We ran r2SCAN ΔSCF on r2SCAN+rVV10 geometries on a surface Ir atom (bonded to 9 Ir, and to C of the adsorbate; 0.1 Å above the adsorbate-free surface's top heavy atom; one of 2 alike) beside reacted RuCp2 (split into C10H8Ru (on Ir) and 2 × H (on Ir)) on pristine Ir(111) (surface coverage 0.98 nm⁻²) (remark: its lab check passed, but had no case like this; other products may be lower) and found that its Ir 4f7/2 XPS peak position on a Fermi-referenced binding-energy scale calibrated with one measured line is 60.73 eV, its iridium 4f7/2 core-electron binding energy shift (ΔCEBE) from the same level in the substrate is -0.08 eV, its initial-state part of BE(Ir 4f7/2) − BE(substrate Ir 4f7/2) is -0.25 eV and its relaxation contribution to the Ir 4f7/2 chemical shift with respect to the substrate peak is 0.17 eV.